First-principles data

SiO2(101) (α-cristobalite, 4.9 single silanols/nm²), band of the Si-O stretch of OH bonded to Hf and Si (one mode per cell) at the reacting site after the step Hf-O-H* + ZrCl4 → Hf-O-ZrCl3* + HCl (earlier: HfCl4 binds at O-H and loses Cl as HCl, then H2O replaces the grafted group's Cl with OH, releasing HCl (three times)), in-plane cell area of 1.6 nm² / r2SCAN+rVV10 (remark: not checked against measurements; the product may have lower forms; less sure, as it couples to atoms that were held) / IR intensity per cell with the field normal to the surface 7.4 km/mol